Computed values

Ag2Li3O4 (C2/m, #12) by MACE-MPA-0 (machine-learned potential) → elastic Debye temperature 392.6 K
Mn3Cr4CeO12 (Im-3, #204), neutral Mn vacancy, pure-element reservoirs, 40-atom supercell by r2SCAN (remark: not the ground state; doubtful: it includes the strain energy of another functional's geometry) → defect formation energy 4.36 eV
KBr3 (R-3m, #166), Te-on-Br substitution (2-fold site), substituted fraction x = 1/24 by HSE06 (remark: doubtful: the run may have ended in a false, metastable or unconverged electronic or spin state) → substitution energy 1.05 eV
NbTaNaKS6 (P1, #1) by HSE06 → calculated band gap 0.53 eV
PtTa4 (I4/m, #87), neutral Ta-on-Pt antisite, simulation box of 25 atoms by HSEsol → density of states within about 0.4 eV of the Fermi level 0.612 states/eV per atom
Os3O6BrCl5 (Fmm2, #42) by MACE-MPA-0 (machine-learned potential) (remark: doubtful: it includes the strain energy of another functional's geometry) → energy of mixing from OsO2Cl2 and OsO2Br2 in the I4/mmm structure -0.748 meV/atom
CoSe, As substituting for Se in a sheet, 1 in 18 by r2SCAN → substitution energy 0.40 eV
Ga4TeSeS2, sheet by r²SCAN+D4 → calculated widest gap near the Fermi level 1.923 eV, calculated gap between filled and empty levels 1.923 eV
ordered Sn0.4Ge0.6 (Cm, #8) by PBEsol → density of states within about 0.4 eV of the Fermi level 0.076 states/eV per atom
YSiO (R-3m, #166), Sb-on-Si substitution, substituted fraction x = 1/14 by HSE06 (remark: doubtful: it includes the strain energy of another functional's geometry) → substitution energy 1.25 eV
Zr4Hf3CN6 (P1, #1), neutral Zr vacancy (site 2 of 4), pure-element reservoirs, 28-atom supercell by PET-OMat-S (machine-learned potential) → defect formation energy 3.82 eV
V4MnAl (P4/mmm), Ti substituting for V (next to 4 Al, 1 Mn and 9 V), 1 in 16 by HSE06 → substitution energy -0.30 eV
Al7Ni4Co3 (P4mm, #99), Fe-on-Al substitution (site 1 of 7), 14.3% Fe doping by r2SCAN → lattice constant a 2.846 Å, lattice constant c 19.94 Å
In6Ga2TeSe7, neutral Te-on-Ga antisite (next to 1 In, 1 Se and 2 Te) in a sheet, 32-atom cell by r2SCAN → electron affinity 4.86 eV
TiPo (P63/mmc), (11-20) surface, 3.7 Å film by r2SCAN → work function 3.78 eV
InCo (P6/mmm, #191), (10-10)-oriented surface, 10.4 Å thick film by HSE06 → density of states within about 0.2 eV of the Fermi level 0.301 states/eV per atom, largest spin moment on one atom 1.913 μB
BiCuO3 (P21/c, #14), (001)-oriented surface, 16.7 Å thick film by vdW-DF3-opt1 → ionization potential 5.65 eV
rock-salt TaC (Fm-3m, #225), Y-on-Ta substitution, substituted fraction x = 1/16 by optPBE-vdW (remark: doubtful: it includes the strain energy of another functional's geometry) → substitution energy 0.51 eV
Sn6Ta6La (P6/mmm, #191), neutral Sn vacancy (site 3 of 3), pure-element reservoirs, 26-atom supercell by PBEsol → defect formation energy 3.70 eV
tetradymite (Bi2Te2S) (R-3m, #166), Br-on-Te substitution, substituted fraction x = 1/14 by rVV10 → substitution energy -0.52 eV
CuNi3La2As4 (P-4m2, #115), Au-on-Cu substitution, substituted fraction x = 1/4 by HSE06 (remark: doubtful: it includes the strain energy of another functional's geometry) → substitution energy 0.54 eV
ZnRh3W2 (P4/mmm, #123), neutral Zn-on-Rh antisite (next to 4 Rh, 4 W and 4 Zn), pure-element reservoirs, 24-atom supercell by SOGGA (remark: doubtful: it includes the strain energy of another functional's geometry) → defect formation energy 0.79 eV
InPt9Ti2 (P4/mmm, #123), neutral Pt vacancy (site 4 of 4), pure-element reservoirs, 24-atom supercell by OFR2 (remark: doubtful: it includes the strain energy of another functional's geometry) → defect formation energy 1.58 eV
AlHf2C MAX phase (P63/mmc, #194) by r²SCAN+SOC → density of states within about 0.2 eV of the Fermi level 0.285 states/eV per atom